α-cristobalite SiO$_{2}$(101) with a single-silanol density of 4.9 nm⁻², band of the antisymmetric Mo-Cl stretch of Cl bonded to Mo (mixed with the skeletal bend at Mo bonded to two Cl, N and two O; one mode per cell) at the reacting site after the step O-MoOCl3* + NH3 → O-MoOCl2(NH2)* + HCl (earlier: MoOCl4 binds at O-H and loses Cl as HCl), cell area 1.6 nm² / DFT (PBEsol) (remark: such values missed their lab check in r2SCAN+rVV10; the product may have lower forms; less sure, as it couples to atoms that were held) / band position (harmonic approximation) 302 cm^-1
HfO2 in Pca21, Sr on Hf's site next to Y on Hf's site, charge 0, spin 1/2, about C1 symmetry, nucleus: O with 3 Hf at 2.06 to 2.22 Å and 1 O at 2.33 Å, 2.33 Å from the atom with the most spin / DD-PBE0 on HSE06 geometries (remark: a lower, rearranged state exists; the electron may be partly the host's own) / isotropic part of the ¹⁷O hyperfine tensor -39.7 MHz / uniaxial hyperfine constant b of the oxygen-17 nucleus (A∥ = a + 2b) -39.2 MHz / ¹⁷O quadrupolar coupling constant C$_{Q}$ -3.43 MHz / integrated spin magnetization in the atom's Voronoi volume 0.236 electrons
As dangling bond (back-bonds to one As, one Ga and one In) near Al$_{2}$O$_{3}$ on In$_{0.5}$Ga$_{0.5}$As(001) with an As-terminated surface, 1.3 Å into the In0.5Ga0.5As from interface 1, the upper As-terminated (001) face of In0.5Ga0.5As against Al2O3, total charge -1, reaction: As-H + H in a bond of the channel → bare As + H2 / r2SCAN meta-GGA (remark: one path at one site in one model; an end point may not be fully relaxed; may include a change elsewhere in the stack; the products have a lower arrangement; not checked against measurements) / reverse energy barrier 0.42 eV
V_O+H+F near the interface of amorphous HfO$_{2}$ on amorphous SiO$_{2}$, 1.2 Å deep in a-HfO$_{2}$, measured from interface 1 / HISS (remark: one site in one model; the same calculation in HSE06 missed its lab check) / thermodynamic charge-state transition energy (+2/0) measured from the valence band top of amorphous HfO$_{2}$ 3.86 eV
Hf-doped Σ13 (510)[001] symmetric tilt grain boundary in bcc Mo, area per solute atom of 0.76 nm² / DFT (PBEsol) (remark: the same calculation in r2SCAN missed its lab check) / segregation energy at the most stable site, relative to a substitutional site in bulk Mo (negative = favorable segregation) -1.02 eV
T-phase (P42/nmc) Hf$_{0.5}$Zr$_{0.5}$O$_{2}$ (110) film with 6 layers of metal ions and vacuum on both sides, hkl relative to a 3.6 Å × 3.6 Å × 5.2 Å cell, alternating Hf and Zr cation planes, each surface covered with 1 HF per 26 Å² cell / r2SCAN+rVV10 (remark: not checked against measurements; the bare film is only metastable; it may have no barrier to the lower form; sensitive to the arrangement of H; only metastable) / IE shift vs. bare film (from bulk E$_{v}$, avg. of both faces) -0.04 eV
amorphous In-Ga oxide (In:Ga = 2:1), O atom (neighbours In at 2.14 Å (which has 5 O), In at 2.20 Å (5 O), In at 2.25 Å (4 O), In at 2.40 Å (6 O); 2.35 Å from the defect) at an O vacancy holding one H (charge -1; as H on metal; the missing O was bonded to 2 In and 1 Ga; nearest metals Ga at 1.5 Å, In at 2.0 Å, In at 2.6 Å, In at 3.2 Å and Ga at 3.2 Å) / HSE06 ΔSCF on r2SCAN geometries (remark: not checked against measurements; a learned potential made the glass; it may ionize in a larger cell; metals trap two of the electrons, and in HSE06 such forms are almost never as stable as charge +1; without the cell's charged background, about 0.2 eV higher per unit of positive charge) / O 1s XPS binding energy shift vs. the mean over O atoms in the defect-free film 0.04 eV
Cl abstraction from adsorbed AlCpCl2, giving adsorbed AlCpCl and adsorbed Cl, on Al/Ru-terminated RuAl(110) / rev-vdW-DF2 (remark: this method missed its lab check; the top lies below the separated reactants or products) / apparent activation energy relative to the gas-phase reactant -3.19 eV
Zr(NEtMe)4 adsorbed on a free monolayer of WS2, molecularly adsorbed at 0.72 per nm² / r2SCAN+rVV10 / sum of the net atomic Bader charges over the adsorbate 0.03 e / ΔE$_{vac}$ on adsorption -0.20 eV
Rh(111) (clean surface), F atom (bonded to S, and to Rh of the surface; one of 2 alike) of intact adsorbed SF4, surface coverage 1.01 nm⁻² / r2SCAN ΔSCF on r2SCAN+rVV10 geometries (remark: not checked against measurements) / ΔE$_{B}$(F 1s) + Φ(adsorbate-free surface), relative to gaseous SF$_{4}$ F bonded to S at 1.66 Å -3.72 eV / initial-state part of the F 1s shift (relative to F bonded to S in gaseous SF4, F-S 1.66 Å, after adding the adsorbate-free surface's work function) -0.04 eV / final-state (screening) part of the F 1s shift (relative to F bonded to S in gaseous SF4, F-S 1.66 Å, after adding the adsorbate-free surface's work function) -3.68 eV
underdense amorphous InGaZnO$_{4}$ of density 5.24 g/cm³, In atom (neighbours O at 2.07, 2.08, 2.09, 2.24 and 2.25 Å; nearest metal Zn at 3.13 Å; 4.28 Å from the defect) at an O vacancy holding one H (charge 0; as H on metal; the missing O was bonded to 2 In and 2 Zn; nearest metals In at 2.0 Å, Zn at 2.2 Å, Zn at 2.2 Å, In at 2.2 Å and Ga at 2.7 Å) / LAK on r2SCAN geometries (remark: not checked against measurements; a learned potential made the glass; it may ionize in a larger cell; the isotropic part lacks core polarization; this form is never the stable one in HSE06) / ¹¹⁵In Fermi contact hyperfine coupling 148 MHz / smallest-magnitude principal value of the ¹¹⁵In hyperfine tensor 143 MHz / A$_{mid}$(¹¹⁵In) (hyperfine principal value of intermediate magnitude) 143 MHz / principal value of A(¹¹⁵In) with the largest magnitude 158 MHz
glassy SiO_x at x = 1.75 (Si$_{40}$O$_{70}$ structural model), reaction Si-Si + HCl → Si-Cl + H-Si of one molecule with one Si-Si bond, scission of a representative 2.29 Å Si–Si bond, attacked end attached to 3 O and 1 Si, leaving end to 3 O and 1 Si at 108°, 109° and 111° relative to the scissile bond / r2SCAN on r2SCAN+rVV10 geometries (remark: not checked against measurements; the glass is a bond-switching model) / insertion energy of the intact molecule from the gas phase to a site beside the bond in the empty glass -0.19 eV
amorphous In-Ga-Zn-O (In:Ga:Zn = 4:1:1), In atom (with a share of the trapped electrons; neighbours O at 2.10, 2.14 and 2.41 Å; nearest metal Zn at 2.80 Å; 1.52 Å from the defect) at an O vacancy (charge 0; the missing O was bonded to 3 In and 2 Zn; nearest metals In at 1.5 Å, In at 2.3 Å, In at 2.4 Å, Zn at 2.4 Å and Zn at 2.5 Å) / r2SCAN meta-GGA (remark: such values missed their lab check, which had only other elements; a learned potential made the glass) / ¹¹⁵In NQCC (C_Q) 421 MHz / quadrupole asymmetry parameter η 0.51
Si vacancy with added 2 H near the interface of SiO2 on the polar faces of 4H-SiC, 4H-SiC(0001) Si-face/SiO$_{2}$, interface no. 1, 0.7 Å on the semiconductor side / r2SCAN meta-GGA (remark: one site in one model; the defect moves or rebonds away from this site; includes a wider rearrangement of the stack; not checked against measurements) / binding energy (positive if bound) relative to 2 separate atoms of interstitial H 7.0 Å into the 4H-SiC (Fermi level at mid-gap of 4H-SiC) 7.31 eV
cyclo[C(CHCH$_{3}$)CHCHCHCH]* + * → cyclo[C(CCH$_{3}$)CHCHCHCH]* + H* on CoSi$_{2}$(110) (Co/Si-terminated) / rev-vdW-DF2 / TS C···H distance (bond cleavage) 1.89 angstrom / rigid-slab imaginary frequency at the first-order saddle point, given as a positive number 524 cm^-1 / net Bader charge of the adsorbate at the transition state -1.47 e / ZPE difference between transition state and initial state -0.17 eV
SeWS/SWSe bilayer of Janus WSSe in the AbA BcB configuration, under -2% biaxial strain, stacking listed bottom to top, anions in uppercase / r2SCAN+rVV10 (remark: not checked against measurements) / net electron gain of the top layer from the bottom layer 1.78 ×10¹² cm⁻²
4H-SiC in P63mc, C on Si's site next to a vacancy of Si, on the hexagonal site of Si and the quasi-cubic site of Si, net spin 3 μB at charge -1 and 2 μB at charge -2 / r2SCAN meta-GGA (remark: the spin is unsure; from an extrapolated curve; such barriers missed their lab check, and real ones can be far lower) / classical barrier to electron trapping by the defect in charge state -1, from configuration-coordinate curves 0.11 eV
Gd,Ge-codoped polar orthorhombic (Pca2_1) Hf$_{0.5}$Zr$_{0.5}$O$_{2}$ with Gd on 6.25% and Ge on 3.12% of the cation sites and compensating vacancies on 1.56% of the O sites, 0 GPa, Zr$_{15}$Hf$_{14}$Gd$_{2}$GeO$_{63}$ quasirandom supercell, single configuration, single domain, 1-axis on the long axis, 3-axis on the polarization vector as defined from cubic fluorite / r2SCAN meta-GGA (remark: not checked against measurements; functionals disagree widely) / piezoelectric modulus d$_{33}$ -0.7 pm/V / effective d33,f of a film clamped by its substrate, along c -2.28 pm/V
TiN(111), with a full layer of O in the places of the next N, and H on one O in three, band of the Mo-Cl stretch of Cl bonded to Mo (mixed with the motion of the slab's own bonds; one mode per cell) at the reacting site after the step O-H* + MoO2Cl2 → O-MoO2Cl* + HCl, 0.9 nm² cell / r2SCAN+rVV10 (remark: an idealized termination; the product may have lower forms) / mean bond length ⟨r⟩ of the stretching bonds 2.249 angstrom / Cartesian harmonic force constant k coupling the two atoms along their bond 16.7 eV/Å² / band composition (share of the assigned motion) 50 %
hydroxylated wurtzite ZnO(0001) surface with 5.6 OH per nm² in bridge sites, Sn atom (in C3H9O3Sn; bonded to 3 O, and to 2 O of the surface) of the adsorbed product of the step O-H* + Sn(OMe)4 → O-Sn(OMe)3* + MeOH, surface coverage 0.92 nm⁻² / HSE06 ΔSCF on r2SCAN+rVV10 geometries (remark: not checked against measurements; the slab has an unscreened polarization field; the product may have lower forms) / core-level Sn 3d5/2 binding-energy shift (relative to Sn bonded to 4 O in gaseous Sn(OMe)4) -3.17 eV
monoclinic ZrO$_{2}$ in P2$_{1}$/c, No. 14, La$_\text{Zr}$–Cl$_\text{O}$, charge 0, on the O site with 3 Zr at 2.05 to 2.16 Å, atom: O with 2 Zr at 1.98 to 2.14 Å and 1 La at 2.25 Å, 2.2 Å from the defect / PBEsol ΔSCF on r2SCAN geometries (remark: such values missed their lab check) / O 1s core-level shift relative to the same site in the perfect crystal -0.26 eV / O 1s XPS chemical shift vs. the mean of all oxygen sites in the defect-free crystal -0.48 eV
gas-phase protonolysis TS for AlCl₂F + HF → AlClF₂ + HCl, singlet path / ωB97X-D3(BJ) / d(H–Cl) of the forming bond 1.51 angstrom / Mayer's bond order for the nascent hydrogen-chlorine bond 0.55
amorphous ZrF4, reaction ZrBr3* + F* + SiBr4(g) → ZrBr4* + SiFBr3(g) at a top Zr atom (originally bonded to 6 F), 1.39 nm² cell / HSE06-D3(BJ)//r2SCAN+rVV10 (remark: not checked against measurements; a state may be metastable; one site of one small amorphous model) / reaction energy for uptake of the ligand 0.35 eV
gas-phase dissociation CoH(cod) → Co(cod) + H, cod: 1,5-cyclooctadiene / B2GP-PLYP-D3(BJ)//ωB97X-D3(BJ) (remark: not checked against measurements; a ground state's spin is unsure; spin-contaminated; an electronic state is unsure) / bond dissociation energy (BDE) at 0 K 2.46 eV